DFT results

According to r²SCAN, Cu3TiTa3O11 (space group C2) (temperature: 300) has a mean lattice thermal conductivity with one isotope of each element at 300 K by the Boltzmann equation in r2SCAN of 1.79 W/(m K), a share of the heat-carrying phonons' scattering that is by four-phonon collisions at 300 K by the Boltzmann equation in r2SCAN of 17.9 % and a free path beyond which half of the heat is carried at 300 K by the Boltzmann equation in r2SCAN of 7.4 nm.

At the r²SCAN level, Be9O6N2 (space group P63/mmc) (temperature: 300, grain: 20) shows a mean lattice thermal conductivity with one isotope of each element at 300 K by the Boltzmann equation in r2SCAN of 114.38 W/(m K), a share of the heat-carrying phonons' scattering that is by four-phonon collisions at 300 K by the Boltzmann equation in r2SCAN of 4.3 % and a free path beyond which half of the heat is carried at 300 K by the Boltzmann equation in r2SCAN of 53.4 nm.

At the r²SCAN level, Rb5AlO4 (space group P21/c) (temperature: 300) shows a mean lattice thermal conductivity with one isotope of each element at 300 K by the Boltzmann equation in r2SCAN of 0.64 W/(m K), a share of the heat-carrying phonons' scattering that is by four-phonon collisions at 300 K by the Boltzmann equation in r2SCAN of 14.3 %, a free path beyond which half of the heat is carried at 300 K by the Boltzmann equation in r2SCAN of 9.7 nm, a lattice thermal conductivity along a at 300 K by the Boltzmann equation in r2SCAN of 0.58 W/(m K) and a lattice thermal conductivity along b at 300 K by the Boltzmann equation in r2SCAN of 0.65 W/(m K).

According to r²SCAN, Ta9Ir8AuGa2Ge7 (space group I-4m2) (temperature: 300) has a mean lattice thermal conductivity with one isotope of each element at 300 K by the Boltzmann equation in r2SCAN of 23.56 W/(m K), a share of the heat-carrying phonons' scattering that is by four-phonon collisions at 300 K by the Boltzmann equation in r2SCAN of 3.7 % and a free path beyond which half of the heat is carried at 300 K by the Boltzmann equation in r2SCAN of 69.6 nm.

At the r2SCAN+rVV10 level, Mg3H2O2 (space group R-3m) (temperature: 300) shows a mean lattice thermal conductivity with one isotope of each element at 300 K by the Boltzmann equation in r2SCAN of 20.99 W/(m K), a share of the heat-carrying phonons' scattering that is by four-phonon collisions at 300 K by the Boltzmann equation in r2SCAN of 5.0 % and a free path beyond which half of the heat is carried at 300 K by the Boltzmann equation in r2SCAN of 20.5 nm.

According to r2SCAN+rVV10, AgAlSe2 (space group P212121) (temperature: 300) has a mean lattice thermal conductivity with one isotope of each element at 300 K by the Boltzmann equation in r2SCAN of 0.37 W/(m K), a share of the heat-carrying phonons' scattering that is by four-phonon collisions at 300 K by the Boltzmann equation in r2SCAN of 20.1 % and a free path beyond which half of the heat is carried at 300 K by the Boltzmann equation in r2SCAN of 2.7 nm.

At the r2SCAN+rVV10 level, MoB2S4 (space group P-3m1) (temperature: 300) shows a mean lattice thermal conductivity with one isotope of each element at 300 K by the Boltzmann equation in r2SCAN of 103.27 W/(m K), a share of the heat-carrying phonons' scattering that is by four-phonon collisions at 300 K by the Boltzmann equation in r2SCAN of 2.0 % and a free path beyond which half of the heat is carried at 300 K by the Boltzmann equation in r2SCAN of 173.4 nm.

According to r2SCAN+rVV10, Pd3P4S2 (space group P21/c) (temperature: 300) has a mean lattice thermal conductivity with one isotope of each element at 300 K by the Boltzmann equation in r2SCAN of 24.46 W/(m K), a share of the heat-carrying phonons' scattering that is by four-phonon collisions at 300 K by the Boltzmann equation in r2SCAN of 7.4 % and a free path beyond which half of the heat is carried at 300 K by the Boltzmann equation in r2SCAN of 148.3 nm.

According to r2SCAN+rVV10, Ga2GeTe2 (space group R3m) (temperature: 300) has a mean lattice thermal conductivity with one isotope of each element at 300 K by the Boltzmann equation in r2SCAN of 11.94 W/(m K), a share of the heat-carrying phonons' scattering that is by four-phonon collisions at 300 K by the Boltzmann equation in r2SCAN of 11.0 % and a free path beyond which half of the heat is carried at 300 K by the Boltzmann equation in r2SCAN of 91.0 nm.

At the r²SCAN level, Ca4LaBiTa2O12 (space group P21) (temperature: 300) shows a mean lattice thermal conductivity with one isotope of each element at 300 K by the Boltzmann equation in r2SCAN of 1.76 W/(m K), a share of the heat-carrying phonons' scattering that is by four-phonon collisions at 300 K by the Boltzmann equation in r2SCAN of 11.6 % and a free path beyond which half of the heat is carried at 300 K by the Boltzmann equation in r2SCAN of 27.3 nm.

At the r²SCAN level, SrAl13Bi3Sb10Te (space group P3m1) (temperature: 300) shows a mean lattice thermal conductivity with one isotope of each element at 300 K by the Boltzmann equation in r2SCAN of 12.92 W/(m K), a share of the heat-carrying phonons' scattering that is by four-phonon collisions at 300 K by the Boltzmann equation in r2SCAN of 20.3 % and a free path beyond which half of the heat is carried at 300 K by the Boltzmann equation in r2SCAN of 90.5 nm.

At the r²SCAN level, Ta9Ir8AuGa2Si7 (space group I-4m2) (temperature: 300) shows a mean lattice thermal conductivity with one isotope of each element at 300 K by the Boltzmann equation in r2SCAN of 26.15 W/(m K), a share of the heat-carrying phonons' scattering that is by four-phonon collisions at 300 K by the Boltzmann equation in r2SCAN of 3.3 % and a free path beyond which half of the heat is carried at 300 K by the Boltzmann equation in r2SCAN of 120.8 nm.

According to r²SCAN, Zn2GeS2 (space group Imm2) (temperature: 300) has a mean lattice thermal conductivity with one isotope of each element at 300 K by the Boltzmann equation in r2SCAN of 17.99 W/(m K), a share of the heat-carrying phonons' scattering that is by four-phonon collisions at 300 K by the Boltzmann equation in r2SCAN of 12.9 % and a free path beyond which half of the heat is carried at 300 K by the Boltzmann equation in r2SCAN of 214.7 nm.

At the r2SCAN+D4 level, PtGa2V2Te7 (space group P63/mmc) (remark: without scattering by spins) shows a mean lattice thermal conductivity with one isotope of each element at 300 K by the Boltzmann equation in r2SCAN of 9.01 W/(m K).

At the r2SCAN+D4 level, W3Se2S4 (space group P-3m1) (temperature: 300) shows a mean lattice thermal conductivity with one isotope of each element at 300 K by the Boltzmann equation in r2SCAN of 116.27 W/(m K), a share of the heat-carrying phonons' scattering that is by four-phonon collisions at 300 K by the Boltzmann equation in r2SCAN of 5.0 % and a free path beyond which half of the heat is carried at 300 K by the Boltzmann equation in r2SCAN of 309.0 nm.

According to r²SCAN, Ta9Co8CuGa2Ge7 (space group I-4m2) (temperature: 300) has a mean lattice thermal conductivity with one isotope of each element at 300 K by the Boltzmann equation in r2SCAN of 18.29 W/(m K), a share of the heat-carrying phonons' scattering that is by four-phonon collisions at 300 K by the Boltzmann equation in r2SCAN of 2.0 % and a free path beyond which half of the heat is carried at 300 K by the Boltzmann equation in r2SCAN of 106.1 nm.